Formula  Symmetry  Case  measured  Theory  Formation energy per atom [eV/atom]
rock-salt BaO  Fm-3m  -  formation enthalpy -558 kJ/mol (298 K)  LDA  -2.83
TlLaCu6Al8O24  Pm-3  -  -  r2SCAN  -2.16
PbLu5Y6O18  Pm  -  -  r2SCAN  -3.56
Ti5S8  C2/m  -  -  r2SCAN  -1.61
Ca8As2S5  C2/m  -  -  r2SCAN  -2.07
HoNi4Sn  F-43m  -  -  r2SCAN  -0.37
cubic CdO2  Pa-3  -  -  HSEsol  -0.57
Bi2NiO6  P-31m  -  -  r2SCAN+U  -0.93
DyPdCu4  F-43m  -  -  r2SCAN  -0.38
GaNb7S16  P1  treated as non-magnetic  -  r2SCAN+rVV10  -1.09
PaO(BO3)  Amm2  -  -  r2SCAN+rVV10  -3.30
Nb(SeO3)F3  P3  -  -  r2SCAN+rVV10  -2.35